Simulation summary

Formula	Symmetry	Functional	Result
2H-niobium disulfide	-	PBEsol+DMFT	largest paramagnetic-state d-shell local moment at long times 0.237 μ_B; largest instantaneous d-shell magnetic moment 1.691 μ_B; ratio of the quasiparticle effective mass to the band mass 1.163
ordered Al<sub>1.5</sub>Ga<sub>0.5</sub>O<sub>3</sub>	Cm	GGA-PBEsol	V/N 9.8 Å³/atom